{"compound": "CoFe2Ir6", "space_group": "P-31m", "system": "under biaxial strain of +3% in the (0001) plane", "method": "WC", "magnetic moment [μB per atom]": 0.75}